Computed values

Q: What does r2SCAN+rVV10 give for the (112) RbGa3 surface [I-4m2]?
A: The surface energy is 0.8 J/m2.